Computed values

When HfSnO3 (R3m) is calculated with r2SCAN, the enthalpy of formation is -2.70 eV per atom. When Lu3Ga2Al3O12 (Ia-3d) is calculated with r2SCAN, the enthalpy of formation is -3.24 eV per atom. We ran r2SCAN on CoNi4 (I4/m) and found that its enthalpy of formation is 0.01 eV per atom. When Li2TiMoO6 (R3) is calculated with r2SCANh, the enthalpy of formation is -2.57 eV per atom. We ran r2SCAN on Ca3InTe4 (Pm-3m) and found that its enthalpy of formation is -1.52 eV per atom. We ran r2SCAN on Al2Ti2TaNbO12 (Pma2) and found that its enthalpy of formation is -3.19 eV per atom. When copper(I) sulfide (Cu2S) (P6_122) is calculated with HSE06, the enthalpy of formation is -0.26 eV per atom. Experimentally, Cu2S (α) has a formation enthalpy of -79.5 kJ/mol, or -0.275 eV/atom (298.15 K). We ran r2SCAN on TlCu3S2 (P21/c) and found that its enthalpy of formation is -0.29 eV per atom. In the lab, TlCu3S2 (C2/m) shows a formation enthalpy of -145.8 kJ/mol, or -0.2519 eV/atom (298 K, EMF). We ran r2SCAN on Mg6GeAsN2 (Fm-3m) and found that its enthalpy of formation is -0.67 eV per atom. When Be2AlF7 (P312) is calculated with r2SCAN, the enthalpy of formation is -3.61 eV per atom. When K2ZnTe2 (Ibam) is calculated with r2SCAN+rVV10, the enthalpy of formation is -1.03 eV per atom. When NdAg3As (P4/nmm) (no spin) is calculated with r2SCAN, the enthalpy of formation is -0.53 eV per atom. We ran r2SCAN on BaAg4Cd (P-6m2) and found that its enthalpy of formation is -0.19 eV per atom. When Hf3Be4C5 (R-3m) is calculated with r2SCAN, the enthalpy of formation is -0.65 eV per atom. We ran rev-vdW-DF2 on Tl2SrSb4Si4O20 (P-31m) and found that its enthalpy of formation is -2.10 eV per atom. When RhSn (P6/mmm) is calculated with PBEsol, the enthalpy of formation is -0.47 eV per atom. When Tl3LaS3 (P2_1/m) is calculated with r2SCAN+rVV10, the enthalpy of formation is -1.17 eV per atom. We ran r2SCAN on η-Ta2N3 and found that its enthalpy of formation is -1.24 eV per atom. We ran r2SCAN on gallium arsenate (GaAsO4) (I4_1md) and found that its enthalpy of formation is -1.60 eV per atom. In experiments on GaAsO4 (P3121), the formation enthalpy is -240.6 kcal/mol (298 K). We ran HSE06+D3 on CuHgSeI (Pmma) and found that its enthalpy of formation is -0.27 eV per atom. When Bi2S3 (C2/m) is calculated with r2SCAN+D4, the enthalpy of formation is -0.40 eV per atom. As measured, Bi2S3 (orthorhombic, Pnma) has a formation enthalpy of -143.1 kJ/mol, or -0.2966 eV/atom (298 K). We ran r2SCAN on PtBe2Al (Fm-3m) and found that its enthalpy of formation is -0.47 eV per atom. When Sc6Ti2O13 (Amm2) is calculated with LDA, the enthalpy of formation is -3.75 eV per atom. We ran r2SCAN+rVV10 on Tl2SnTeS2 (Cmcm) and found that its enthalpy of formation is -0.43 eV per atom.